Compound, Case, Theory, Ge-H distance (bond to the leaving group) [Å], Magnitude of the imaginary frequency [cm-1], Ge-O distance (forming bond) [Å], Angle between the forming bond and the bond to the leaving group [degrees]
the transition state in the aqueous oxidation of the Ge-H bond of GeH(SiH3)2-H (a cluster model of SiGe) by H2O2 with HCl, "3 further explicit waters, etchant at 1 mol/L, its parts already together, one-step oxidation; at this point: Ge-O forms, H-O forms, Ge-H breaks and O-O breaks", B3LYP-D4/C-PCM, 1.625, 798, 3.036, 9
transition state in the aqueous cleavage of the Ge-H bond of GeH2(GeH3)-H (a cluster model of germanium) by water (helped by NH3), "3 further explicit waters, etchant at 1 mol/L, direct path with no adduct; at this point: Ge-O forms, Ge-H breaks and H transfer", B3LYP-D4/C-PCM, 2.152, 1139, 1.919, 174